Simulation summary

Task: estimate the PBEsol result for Hf$_{3}$Mn$_{2}$Pd in #123 (remark: doubtful: the average over energy may be far from the value at the Fermi level itself, and can even change the other way).
Answer: DOS within ~0.2 eV of E$_{F}$ 0.537 states/eV per atom

Task: estimate the LDA result for AgCuAuI$_{2}$Br$_{2}$ in #40.
Answer: DOS within ~0.4 eV of E$_{F}$ 0.786 states/eV per atom

Q: What does HSE06 give for Al$_{4}$N$_{2}$AsSb in #25 (+2% biaxial strain in the (100) plane)?
A: The calculated E$_{gap}$ is 0.00 eV.

Task: estimate the r²SCAN+D3(BJ) result for CuSn$_{3}$O$_{4}$ in #107 (remark: not the ground state).
Answer: volume 16.8 Å³/atom

Q: What does rVV10 give for C$_{6}$H$_{4}$BCl$_{3}$N$_{2}$Se in #12 (at 3 GPa)?
A: The electron effective mass is 2.32 mₑ.

Task: estimate the r2SCAN result for La$_{4}$PbAsTe$_{2}$ in #10.
Answer: D$_{calc}$ 6.687 g/cm3, avg. NN distance r$_{NN}$ 3.182 Å, cell length a 7.909 Å, lattice parameter b 4.567 Å, unit cell dimension c 7.964 Å and lattice angle β of the conventional cell 109.4 °

Q: What does SCAN+rVV10 give for Al$_{2}$B$_{3}$As$_{3}$Sb$_{2}$ in #44?
A: The DOS within ~0.2 eV of E$_{F}$ is 0.055 states/eV per atom.

Q: What does HSE06 give for RaSr$_{2}$Hg$_{6}$As$_{6}$ in #162 (on the lattice of RaSr2Cd6As6)?
A: The DOS within ~0.4 eV of E$_{F}$ is 0.064 states/eV per atom.

Q: What does LDA give for NbRu$_{2}$Al in #221?
A: The calculated E$_{gap}$ is 0.00 eV.

Task: estimate the HSE06 result for FeCSi in #12 (spins ferromagnetic).
Answer: net spin moment 0.30 μ_B/atom

Task: estimate the PBEsol result for CaCoAgSi2 in I-4m2.
Answer: polycrystalline shear wave velocity 3.096 km s⁻¹ and Debye temperature Θ$_{D}$ from the average sound velocity 403.9 K

Q: What does N12-SX give for Y2CBrCl in Cm (Cm order) (remark: doubtful: it includes the strain energy of another functional's geometry)?
A: The energy per atom referenced to the P1 atomic arrangement is -0.063 meV/atom.

Q: What does PBEsol give for SrSbAsO$_{6}$ in #162?
A: The formation energy is -1.85 eV per atom.

Q: What does PET-MAD-S 1.6 (machine-learned potential) give for TaV$_{2}$C$_{2}$ in #166 (remark: without LO-TO splitting)?
A: The ω$_{max}$(Γ) is 665 1/cm.

Task: estimate the PET-OMat-S (machine-learned potential) result for PbCdSnS$_{3}$ in #44.
Answer: volume 24.4 Å³/atom

Task: estimate the PBEsol result for cubic LaInO$_{3}$.
Answer: energy at which optical absorption first reaches 10 per micrometre 3.339 eV, optical reflectance for 589 nm light 18.85 %, refractive index at 589 nm 2.534, k at 589 nm 0.003, refractive index at 193 nm 2.118 and k at 193 nm 1.471